DFT results

[r2SCAN] strontium uranium nitride SrUN2 (R-3m): formation energy = -1.41 eV per atom
[r²SCAN+rVV10] potassium gold niobium selenide K2AuNbSe4 (Fddd): quadrupole coupling size (Nb) = 19.1 MHz, highest NQR line (Nb) = 3.18 MHz, field gradient Vzz (Se) = 17.0 ×10²¹ V/m², field gradient's asymmetry (Se) = 0.37
[r²SCAN+rVV10] strontium calcium silver telluride SrCaAgTe3 (Cmcm): unscreened plasma energy of free electrons = 2.09 eV, least unscreened plasma energy over polarisations = 1.74 eV, lowest plasmon = 1.60 eV, width of clear window above plasmon = 0.00 eV, sunlight absorbed by an opaque piece = 73 %, daylight through a 10 nm film = 92 %
[r2SCAN] hafnium palladium phosphide Hf5Pd9P7 (Amm2): mean Bader charge (Hf) = 1.81 e, mean Bader charge (Pd) = -0.29 e, mean Bader charge (P) = -0.92 e
[r²SCAN shifted to the HSE06 gap with spin–orbit coupling] barium lead indium bromide BaPbIn2Br6 (R3): refractive index at long wavelengths = 2.18, electronic permittivity = 4.76, refractive index at 589 nm = 2.34, birefringence at long wavelengths = 0.011, birefringence at 589 nm = 0.061, onset of direct absorption at 1 per μm = 2.60 eV
[r²SCAN+rVV10] CsIn2Cl3 (Pmc21): electron density of states mass = 0.91 m_e, effective density of conduction states at 300 K = 2.2e+19 per cm³, distance to the next conduction band = 0.63 eV, hole mass = 2.3 m_e, hole density of states mass = 3.2 m_e, effective density of valence states at 300 K = 1.4e+20 per cm³
[r2SCAN] Y2Au4Zn3In (P-4m2): mean Bader charge (Y) = 1.83 e, mean Bader charge (Au) = -1.13 e, mean Bader charge (Zn) = 0.17 e, mean Bader charge (In) = 0.38 e
[r2SCAN] La3Y2Pd2 (C2/m): calculated band gap = 0.00 eV
[r2SCAN] FeCo5Ga4 intermetallic (P4/mmm): plasma frequency = 4.25 eV, rms Fermi velocity = 5.65 ×10⁵ m/s, resistivity times mean free path = 15.9 ×10⁻¹⁶ Ω m², lowest plasma frequency = 2.28 eV, highest plasma frequency = 4.95 eV, resistivity times mean free path along best axis = 11.5 ×10⁻¹⁶ Ω m²
[r2SCAN] AgInGeO4 (I-4): electron density of states mass = 0.31 m_e, effective density of conduction states at 300 K = 4.2e+18 per cm³, hole mass = 4.9 m_e, hole density of states mass = 14 m_e, effective density of valence states at 300 K = 1.4e+21 per cm³, distance to the next valence band = 0.51 eV
[r²SCAN+rVV10] Tl2ReCl2F4 (C2/m): Neel temperature = 5.5 K, mean field temperature = 9.1 K, Curie Weiss temperature = -14 K, magnon bandwidth = 2.1 meV, fastest magnon speed = 1.5 km/s, slowest magnon speed = 0.34 km/s
[r2SCAN] SrLaNi2Sn4 intermetallic (Amm2): nearest neighbours (Ni–Sn) = 2.47 Å, nearest neighbours (La–Sn) = 3.41 Å, nearest neighbours (Sr–Sn) = 3.41 Å
[r2SCAN] Ba2CaNpO6 (P21/c): volume = 16.2 Å³ per atom
[HSE06] Rb2Te2 (Pbam): calculated least direct gap = 1.74 eV, calculated band gap with spin-orbit coupling = 1.59 eV, calculated least direct gap with spin-orbit coupling = 1.68 eV
[r²SCAN shifted to the HSE06 gap] silver iridium fluoride AgIrF6 (C2/m): refractive index at 589 nm (along c) = 1.24, refractive index at 589 nm (along b) = 0.83, refractive index at 589 nm (perpendicular to the bc plane) = 2.63
[r²SCAN+rVV10] cerium gold antimonide CeAuSb2 (P4/nmm): nearest neighbours (Au–Sb) = 2.86 Å, nearest neighbours (Sb–Sb) = 3.12 Å, nearest neighbours (Ce–Sb) = 3.22 Å
[r2SCAN] HfNi4Al (F-43m): electrons per atom (filled shells, Hf 5d) = 3.2, band centre from the Fermi level (filled shells, Hf 5d) = -3.17 eV, electrons per atom (filled shells, Ni 3d) = 8.8, band centre from the Fermi level (filled shells, Ni 3d) = -2.25 eV, electrons per atom (filled shells, Al 3p) = 2.5, band centre from the Fermi level (filled shells, Al 3p) = -4.01 eV
[r²SCAN+U+rVV10] cesium copper cadmium chloride Cs3CuCd2Cl9 (C2/m): mean Bader basin volume (Cs) = 35.2 Å³, mean Bader basin volume (Cu) = 10.8 Å³, mean Bader basin volume (Cd) = 15.5 Å³, mean Bader basin volume (Cl) = 28.7 Å³
[r2SCAN] BaSr2CaNi intermetallic (P4/mmm): states at the Fermi level = 0.68 per eV per atom
[r2SCAN] V2Mn (Cmcm): wavelength (dip in reflectance) = 460 nm, reflectance (dip in reflectance) = 55 %
[r²SCAN+U+rVV10] cobalt manganese oxide CoMnO4 (Pmc2_1): elastic constant (C44) = 11.9 GPa, elastic constant (C55) = 13.0 GPa, elastic constant (C66) = 118 GPa
[r²SCAN+U] MnHfO4 (P2/c): electron density of states mass = 4.9 m_e, effective density of conduction states at 300 K = 2.7e+20 per cm³, distance to the next conduction band of its spin = 0.00 eV, hole mass = 3.8 m_e, hole density of states mass = 5.3 m_e, effective density of valence states at 300 K = 3.1e+20 per cm³
[r2SCAN] RhPd3 intermetallic (Pm-3m): states at the Fermi level per eV per atom of its element (Rh 4d) = 1.96, states at the Fermi level per eV per atom of its element (Pd 4d) = 1.03
[r²SCAN+rVV10] Sr2PaSe4 (Pbam): mean Bader charge (Sr) = 1.52 e, mean Bader charge (Pa) = 2.13 e, mean Bader charge (Se) = -1.29 e
[r2SCAN] zirconium iron boride Zr3Fe20B6 (Fm-3m): plasma frequency = 2.26 eV, rms Fermi velocity = 1.94 ×10⁵ m/s, resistivity times mean free path = 22.7 ×10⁻¹⁶ Ω m², spin polarisation of current = 42 %
[r2SCAN] Ba7In10 (R-3m): mean Bader charge (Ba) = 1.08 e, mean Bader charge (In) = -0.75 e
[r²SCAN+rVV10] tin antimonide Sn3Sb (P4/mmm): states at the Fermi level = 0.55 per eV per atom
[r2SCAN] scandium palladium silicide ScPd5Si (P4/mmm): elastic constant (C11) = 242 GPa, elastic constant (C12) = 152 GPa, elastic constant (C13) = 120 GPa, elastic constant (C33) = 259 GPa, elastic constant (C44) = 68.8 GPa, elastic constant (C66) = 106 GPa
[r2SCAN] LaRuH5 (Immm): electron mass (along a) = 0.16 m_e, electron mass (along b) = 3.6 m_e, electron mass (along c) = 8.8 m_e
[r2SCAN] MgAgZn (Imma): interband ε2 (3 eV) = 10, interband ε2 (5 eV) = 2.2
[r2SCAN] Ba3Ga2Al4 intermetallic (P-6m2): nearest neighbours (Al–Al) = 2.62 Å, nearest neighbours (Ga–Al) = 2.62 Å, nearest neighbours (Ga–Ga) = 2.62 Å, nearest neighbours (Ba–Ga) = 3.62 Å, nearest neighbours (Ba–Al) = 3.65 Å
[r2SCAN] TaCo intermetallic (P6_3/mmc): magnetisation = 0.21 T, spin polarisation at Fermi level = -42 %